[r²SCAN] SrCeNi2Ge4 in Amm2: average partial charge on strontium by Bader partitioning = 1.35 e, average partial charge on cerium by Bader partitioning = 1.51 e, average partial charge on nickel by Bader partitioning = -0.45 e, average partial charge on germanium by Bader partitioning = -0.49 e
[r²SCAN] AgAuZn5 in Imma: average partial charge on silver by Bader partitioning = -0.21 e, average partial charge on gold by Bader partitioning = -0.94 e, average partial charge on zinc by Bader partitioning = 0.23 e